With r2SCAN meta-GGA, we obtain for Ti on Hf's site next to a vacancy of Hf in HfO2 (space group Pca21) (remark: Ti_Hf–v_Hf can rearrange into a lower defect) a metastable (2−/3−) charge transition level above the VBM of 1.22 eV.